Computed values

Q: What does r²SCAN on r²SCAN+rVV10 geometries give for a surface Ru atom (bonded to O and 9 Ru, and to I of the adsorbate; 1.1 Å below the adsorbate-free surface's top heavy atom; one of 3 alike) beside intact adsorbed HfI4 on Ru(0001)-(2×2) with 0.25 ML of O in hcp sites (adsorbate coverage of 0.99 per nm²) (remark: partly dissociated, with a bond stretched by over 18%; a bond of the surface opens)?
A: The ground-state partial charge on Ru from Bader analysis is 0.24 e, the Ru Bader charge (core-hole state, incl. hole charge) is -0.07 e and the highest minus lowest initial-state Ru 3d5/2 core-level shift (CLS) among like atoms is 0.09 eV.

Task: estimate the r²SCAN on r²SCAN+rVV10 geometries result for a surface Ru atom (bonded to 6 Al and 4 Ru, and to F of the adsorbate; level with the adsorbate-free surface's top heavy atom) beside intact adsorbed MoF6 on bare RuAl(110) (coverage 1.00 per nm²) (remark: partly dissociated, with a bond stretched by over 18%; at best metastable, as a reacted form is lower).
Answer: ground-state partial charge on Ru from Bader analysis -1.56 e and Ru Bader charge (core-hole state, incl. hole charge) -1.41 e